Simulation summary

Within r2SCAN+D3(BJ), SnSTe in Pmc21, no. 26 is found to have an energy of formation of -0.3 eV per atom.
Au2Fe7AlZr2 in Pm, no. 6 (distant dopant pair) was studied in DFT (PBEsol), where its density of states within about 0.4 eV of the Fermi level equals 0.873 states/eV per atom, its spin polarisation near the Fermi level equals -32.05 %, its net spin moment of the cell equals 23.98 μB, its largest spin moment on one atom equals 2.034 μB and its interaction energy of the pair (negative for attraction) equals 0.132 eV.
Within HSEsol, Ca3Ag3As2P in P-62m (remark: doubtful: it includes the strain energy of another functional's geometry) is found to have an energy of mixing from CaAgAs and CaAgP in the P-62m structure of 5.458 meV/atom.
YRhGa in Pnma was studied in HSE12s, where its density of states within about 0.4 eV of the Fermi level equals 0.492 states/eV per atom.